Simulation summary

Crystal; Case; Theory; Remark; ¹⁷O quadrupolar coupling constant C_Q [MHz]
amorphous In-Ga mixed oxide with a molar In-to-Ga ratio of 1:5; O atom (bonded to 1 In and 2 Ga at 1.87 to 2.11 Å), quenched sample no. 2, free of defects; HSE06 on r2SCAN geometries; "such values missed their lab check; a learned potential made the glass"; 5.92